formula; system; method; remark; result
transition state for inward diffusion of F at NiSi(010) with mixed Ni/Si termination; axes b < a < c, the most weakly bound atom of an adsorbed layer of 5.2 F atoms/nm² (3 per cell), with the others left on the surface, between its most stable site up to 2.15 Å deep and that 2.15 to 4.3 Å deep; rev-vdW-DF2; a whole plane shifted sideways, so it may depend on the slab's size; "maximum displacement of a substrate atom due to all F atoms in the supercell 1.55 Å; E_strain of the host lattice (whole cell, due to all F atoms) 3.51 eV"
activated complex for oxygen diffusion into the scandium-terminated (010) face of ScSi; axes c < a < b, the most weakly bound atom of an adsorbed layer of 5.2 O atoms/nm² (3 per cell), with the others left on the surface, between its most stable site up to 2.15 Å deep and that 2.15 to 4.3 Å deep; rev-vdW-DF2; the saddle leads to a state with a displaced host atom; "maximum displacement of a substrate atom due to all O atoms in the supercell 0.86 Å; E_strain of the host lattice (whole cell, due to all O atoms) 1.31 eV"
the transition state for diffusion of H into the Ru(10-10) surface; the most weakly bound atom of an adsorbed layer of 10.1 H atoms/nm² (7 per cell), with the others left on the surface, between its most stable site on the surface and that up to 2.15 Å deep; rev-vdW-DF2; -; "maximum displacement of a substrate atom due to all H atoms in the supercell 0.27 Å; E_strain of the host lattice (whole cell, due to all H atoms) 0.58 eV"
P incorporated interstitially just under the mixed Si–Ti termination of TiSi(210); axes b < c < a, 1.0 P atoms/nm², most stable site up to 2.15 Å deep; rev-vdW-DF2; metastable, as a structure with a displaced host atom lies over 1 eV lower; "maximum host-atom displacement 0.70 Å; energy cost of distorting the host lattice 1.79 eV"